Sr2NiCu [R3m] | DFT-PBEsol | calculated band gap 0.00 eV
ZrTi2N4 [Cmcm, #63] | DFT-HSE06 | calculated band gap 0.00 eV
InGaBi2 (110) surface [C2/m, #12], thickness t = 12.8 Å | HSE12s | calculated band gap 0.00 eV
Pt4Pd4Bi (100) surface [I4/mmm, #139], thickness t = 8.5 Å | DFT-PBEsol | calculated band gap 0.00 eV